Computed values

Crystal, Case, Theory, Remark, Result
Zn2SnO4 (P4122) with Mo on 6.25% of the Sn sites (7.7×10²⁰ cm⁻³), "periodic array of neutral dopants, at the undoped r2SCAN lattice, no spin-orbit coupling", TASK on r2SCAN geometries, not checked against measurements, calculated mean energy of the lowest majority-spin impurity band in the gap (above the valence band edge) 1.91 eV; calculated bottom of the lowest majority-spin impurity band in the gap (above the valence band edge) 1.82 eV; calculated top of the lowest majority-spin impurity band in the gap (above the valence band edge) 1.99 eV; filling of the lowest majority-spin impurity band in the gap 100 %; share on Mo of the lowest majority-spin impurity band in the gap 73 %; share on Mo's neighbors of the lowest majority-spin impurity band in the gap 17 %
GaN (P63mc) with Sn on 6.25% of the N sites (2.7×10²¹ cm⁻³), "periodic array of neutral dopants, at the undoped r2SCAN lattice, no spin-orbit coupling", TASK on r2SCAN geometries, not checked against measurements, calculated mean energy of the lowest majority-spin impurity band in the gap (above the valence band edge) 0.91 eV; calculated bottom of the lowest majority-spin impurity band in the gap (above the valence band edge) 0.25 eV; calculated top of the lowest majority-spin impurity band in the gap (above the valence band edge) 1.29 eV; filling of the lowest majority-spin impurity band in the gap 100 %; share on Sn of the lowest majority-spin impurity band in the gap 35 %; share on Sn's neighbors of the lowest majority-spin impurity band in the gap 30 %
F-43m SiGe containing 7.3×10²⁰ cm⁻³ of Mn_Si defects (3.12% of Si sites), "chemically ordered alloy, periodic neutral impurities, r2SCAN lattice of the undoped host, spin-orbit coupling neglected", LAK on r2SCAN geometries, not checked against measurements; its carriers are neither clearly free nor bound; the valence band edge is ill-defined, calculated mean energy of the lowest majority-spin impurity band in the gap (above the valence band edge) 0.07 eV; calculated bottom of the lowest majority-spin impurity band in the gap (above the valence band edge) -0.14 eV; calculated top of the lowest majority-spin impurity band in the gap (above the valence band edge) 0.68 eV; filling of the lowest majority-spin impurity band in the gap 91 %; share on Mn of the lowest majority-spin impurity band in the gap 26 %; share on Mn's neighbors of the lowest majority-spin impurity band in the gap 33 %